MgNi2Zn in I4/mmm, no. 139 was studied in r²SCAN, where its intraband plasma frequency equals 6.06 eV, its root-mean-square Fermi velocity equals 8.07 ×10⁵ m/s, its product of electrical resistivity ρ and carrier mean free path λ equals 11.0 ×10⁻¹⁶ Ω m², its minimum plasma energy ħω_p equals 5.09 eV, its largest principal value of ωp equals 7.64 eV and its ρ0λ along the best axis equals 6.75 ×10⁻¹⁶ Ω m².
Within r²SCAN, V2MnIr2CuAl2 in P-4m2, no. 115 is found to have an intraband plasma frequency of 1.93 eV, a root-mean-square Fermi velocity of 2.16 ×10⁵ m/s, a product of electrical resistivity ρ and carrier mean free path λ of 31.7 ×10⁻¹⁶ Ω m², a minimum plasma energy ħω_p of 1.92 eV, a largest principal value of ωp of 1.94 eV and a ρ0λ along the best axis of 30.6 ×10⁻¹⁶ Ω m².
Within r²SCAN, Ca2Pt4InSi3 in P-4m2, no. 115 is found to have an intraband plasma frequency of 4.52 eV, a root-mean-square Fermi velocity of 5.73 ×10⁵ m/s, a product of electrical resistivity ρ and carrier mean free path λ of 14.2 ×10⁻¹⁶ Ω m², a minimum plasma energy ħω_p of 2.53 eV, a largest principal value of ωp of 5.24 eV and a ρ0λ along the best axis of 10.5 ×10⁻¹⁶ Ω m².
Ti3NiRhIrGa3 in P-6 was studied in r²SCAN, where its intraband plasma frequency equals 1.45 eV, its root-mean-square Fermi velocity equals 2.54 ×10⁵ m/s, its product of electrical resistivity ρ and carrier mean free path λ equals 60.0 ×10⁻¹⁶ Ω m², its minimum plasma energy ħω_p equals 0.88 eV, its largest principal value of ωp equals 2.19 eV and its ρ0λ along the best axis equals 27.5 ×10⁻¹⁶ Ω m².
Within r²SCAN, Mg7PtGe2 in P3m1, no. 156 is found to have an intraband plasma frequency of 3.56 eV, a root-mean-square Fermi velocity of 6.79 ×10⁵ m/s, a product of electrical resistivity ρ and carrier mean free path λ of 27.4 ×10⁻¹⁶ Ω m², a minimum plasma energy ħω_p of 3.28 eV, a largest principal value of ωp of 3.70 eV and a ρ0λ along the best axis of 25.6 ×10⁻¹⁶ Ω m².
Within r²SCAN, BaMg2Zn6 in Immm, no. 71 is found to have an intraband plasma frequency of 4.95 eV, a root-mean-square Fermi velocity of 6.95 ×10⁵ m/s, a product of electrical resistivity ρ and carrier mean free path λ of 15.3 ×10⁻¹⁶ Ω m², a minimum plasma energy ħω_p of 4.19 eV, a largest principal value of ωp of 5.62 eV and a ρ0λ along the best axis of 12.8 ×10⁻¹⁶ Ω m².
La2CuSn3 in Cm, no. 8 was studied in r²SCAN, where its intraband plasma frequency equals 2.38 eV, its root-mean-square Fermi velocity equals 3.14 ×10⁵ m/s, its product of electrical resistivity ρ and carrier mean free path λ equals 29.7 ×10⁻¹⁶ Ω m², its minimum plasma energy ħω_p equals 2.00 eV, its largest principal value of ωp equals 2.71 eV and its ρ0λ along the best axis equals 21.7 ×10⁻¹⁶ Ω m².
Ta2FeSi2 in C2/m was studied in r²SCAN, where its intraband plasma frequency equals 1.86 eV, its root-mean-square Fermi velocity equals 2.09 ×10⁵ m/s, its product of electrical resistivity ρ and carrier mean free path λ equals 32.5 ×10⁻¹⁶ Ω m², its minimum plasma energy ħω_p equals 1.65 eV, its largest principal value of ωp equals 2.13 eV and its ρ0λ along the best axis equals 26.2 ×10⁻¹⁶ Ω m².
Ca4Cu3Ge in Pmm2, no. 25 was studied in r²SCAN, where its intraband plasma frequency equals 3.23 eV, its root-mean-square Fermi velocity equals 4.40 ×10⁵ m/s, its product of electrical resistivity ρ and carrier mean free path λ equals 22.8 ×10⁻¹⁶ Ω m², its minimum plasma energy ħω_p equals 2.06 eV, its largest principal value of ωp equals 3.93 eV and its ρ0λ along the best axis equals 16.2 ×10⁻¹⁶ Ω m².
Within r²SCAN, Mg2InSn3 in Cmmm is found to have an intraband plasma frequency of 7.86 eV, a root-mean-square Fermi velocity of 11.8 ×10⁵ m/s, a product of electrical resistivity ρ and carrier mean free path λ of 9.81 ×10⁻¹⁶ Ω m², a minimum plasma energy ħω_p of 7.17 eV, a largest principal value of ωp of 8.29 eV and a ρ0λ along the best axis of 9.17 ×10⁻¹⁶ Ω m².
Within r²SCAN, Sc2Pt7Al12 in P-6, no. 174 is found to have an intraband plasma frequency of 3.45 eV, a root-mean-square Fermi velocity of 4.79 ×10⁵ m/s, a product of electrical resistivity ρ and carrier mean free path λ of 20.8 ×10⁻¹⁶ Ω m², a minimum plasma energy ħω_p of 2.68 eV, a largest principal value of ωp of 4.61 eV and a ρ0λ along the best axis of 12.5 ×10⁻¹⁶ Ω m².
ZrTa5 in Cmmm, no. 65 was studied in r²SCAN, where its intraband plasma frequency equals 6.57 eV, its root-mean-square Fermi velocity equals 4.56 ×10⁵ m/s, its product of electrical resistivity ρ and carrier mean free path λ equals 5.61 ×10⁻¹⁶ Ω m², its minimum plasma energy ħω_p equals 5.89 eV, its largest principal value of ωp equals 7.64 eV and its ρ0λ along the best axis equals 4.15 ×10⁻¹⁶ Ω m².